First-principles data

* CsSbF6 (R-3): r²SCAN+rVV10 E_form -2.84 eV per atom
* HfGeTe4 (Cmc21, orthorhombic): r²SCAN+rVV10 E_form -0.53 eV per atom
* LiInW2O8 (C2/c, monoclinic): r2SCAN meta-GGA mass per unit volume 7.41 g/cc, energy relative to competing phases -37 meV/atom, cohesive energy 5.84 eV per atom [measured: density = 7.31 g/cm³ (single crystal)]
* Ti6N (R-3), (11-23) surface: r2SCAN meta-GGA work function 4.01 eV